DFT results

a Sr2BiRuO6(1 1 0) slab [C2/m] was studied in r2SCAN+rVV10 (remark: about 1.4 eV more on a face of like energy), where its χ (semilocal DFT) equals 2.94 eV and its ionization potential (semilocal DFT) equals 3.58 eV.

Within HSE, Sr3SiCl2 [Immm] is found to have a computed minimum direct band gap of 0.55 eV and a computed E_gap with SO coupling of 0.41 eV.

Within r2SCAN+rVV10, K3Sc(PO4)2 [P-3m1] is found to have a CB to CB+1 separation ΔE at the CBM k-point of 0.21 eV, a smallest separation ΔE_min to the next band for near-edge hole states of 0.00 eV, a hole effective mass in the lightest direction of 3.13 m₀, a highest hole effective mass in any crystal direction of 5.86 m₀, a magnitude of the exchange splitting of the valence band edge of 0.00 eV and a splitting between the top two valence bands at the VBM of 0.00 eV.

Within r2SCAN+rVV10, NaAl(SO4)2 [C2/m] is found to have a V/N of 11.3 A^3/atom.

Within r²SCAN, Mg6CdHf(BO3)6 [R-3] is found to have a magnetization M of 0.00 Bohr magnetons per atom.

Within r²SCAN, BiMoO4 [P-1] is found to have a V/N of 14.7 A^3/atom.

pyroxene-type BiGaO3 was studied in a search for surface states (r2SCAN), where its computed in-gap extent of unoccupied surface states below the bulk CBM equals 0.00 eV, its computed extent of occupied surface states into the band gap equals 0.00 eV and its computed energy range of the band gap covered by surface states equals 0.00 eV.

Cs2SiAs2 [Ibam] was studied in r2SCAN+rVV10, where its computed VBM–CBM gap equals 1.39 eV.

Within r2SCAN, against HSE06's band edges, a Ni atom occupying a Zn lattice site in ZnO [F-43m] is found to have a donor level below the CBM of 0.98 eV and a depth of the defect's deepest level from the nearer band edge of 0.98 eV.

Sc2Hf3N4 [Immm] was studied in r²SCAN, where its G equals 139 GPa and its modulus of elasticity in tension equals 344 GPa.

CaYCuSe3 [Cmcm] was studied in HSE, where its computed minimum direct band gap equals 2.11 eV.

Within r²SCAN, NbGaGe [Cmcm] is found to have a B_0 of 145 GPa.

Gd4NiTe2 [Pnma] was studied in r²SCAN, where its largest atomic magnetic moment equals 7.33 Bohr magnetons, its saturation magnetization equals 1.89 T, its abs(P(E_F)) equals 4 % and its energetic preference for ferromagnetism over the lowest-lying alternative ordering equals 5 meV per magnetic atom.

Within HSE06 with spin-orbit coupling where it matters, MgSn(AsO4)2 [C2/m] is found to have an effective mass of electrons of 0.40 m₀.

ScGeTe3 [R-3] was studied in r2SCAN+rVV10, where its formation energy equals -0.77 eV/atom.

Sr3GaN3 [P6_3/m] was studied in HSE, where its computed VBM–CBM gap equals 1.43 eV.

a Na2MnO2(1 0 0) slab [C2/c] was studied in the study of adsorption in HSE06+D4 (starting from r2SCAN's structures), where its energy of adsorption of CH3 from the D4-corrected HSE06 hybrid functional equals 0.83 eV.

hexagonal YGaO3 [P6_3cm] was studied in r2SCAN+rVV10, where its magnetization M equals 0.00 Bohr magnetons per atom.

Within r²SCAN, δ-TiH2 [Fm-3m] (no spin) is found to have a formation energy of -0.54 eV/atom. In the lab, TiH2 (cubic, Fm-3m) shows a formation enthalpy of -0.497 eV/atom (298 K).

K2CdSiS4 [C2] was studied in HSE, where its computed VBM–CBM gap equals 3.84 eV.

Within HSE, Cs3AuSn4 [Pmmn] is found to have a computed VBM–CBM gap of 1.07 eV.

TiNb3O6 [R-3] was studied in r²SCAN, where its elongation of the Wulff polyhedron equals 1.48, its equilibrium morphology flatness equals 1, its percentage of total facet area from the dominant form in the equilibrium morphology equals 99 %, its Wulff-averaged surface energy equals 0.922 J/m^2 and its ΔE_f (5 nm particle) equals -2.674 eV/atom.

Within r²SCAN, the (10-11) surface of Sc2AsSe [P63/mmc] is found to have a surface energy γ of 1.05 J/m^2.

Within the study of a defect in HSE06 (with r2SCAN's lattice and size correction), a Cl atom occupying an O lattice site in Lu3TaO7 [C222_1] is found to have a HSE06 donor charge transition level below the conduction band minimum of 1.27 eV, a HSE06 acceptor ionisation energy of the defect, measured from the top of the valence band of 3.85 eV and a depth of the deepest CTL from the closest band edge (HSE06 hybrid functional) of 1.27 eV.